Computed values

We ran DFT (r2SCAN) on a (01-11)-oriented B6 N14 Nb33 surface (P321) and found that its E_surf is 2.8 J m-2.
We ran DFT (r2SCAN) on O1 Sr1 Ti1 (Ibam) and found that its enthalpy of formation is -1.9 eV atom⁻¹.
When As4 Ga4 S1 Zn1 (R3m) is calculated with a photovoltaic cell's simulation (drift-diffusion, with HSE06's gap and AMSET on r2SCAN's bands), the optical-to-electrical conversion efficiency under 638 nm laser irradiation is 35.8 %, the FF under 638 nm laser irradiation is 82 %, the short-circuit current density Jsc normalized to laser irradiance at 638 nm is 485 mA/W and the open-circuit photovoltage under laser excitation at 638 nm is 0.90 V.
When Al47 Sc46 Ta15 (Fm-3m) is calculated with DFT (r2SCAN), the average volume per atom is 19 Å³/atom.